Simulation summary

thermal ALD of Rh on Rh(211) from Rh(MeCp)(chd), then O2, doses: 10 Pa for 2 s then 100 Pa for 10 s, with 5 s purges, chd: 1,3-cyclohexadiene
functional: a mean-field microkinetic model on RPBE//rev-vdW-DF2 (worse than guessing on published processes)
remark: this model missed its lab check; every site acts as a step edge in the model; the precursor already loosens a ligand as it lands; the model has no sink for the precursor's carbon, so any that stays limits growth; crowding rests on a rough rule; saturation is unsure, as dense layers rebuild the surface; unlimited, CVD-like growth from an endless supply of gas, with solid C favoured
net Rh growth per cycle (100 °C): 0.40 atoms/nm²
net Rh growth per cycle (200 °C): 0.30 atoms/nm²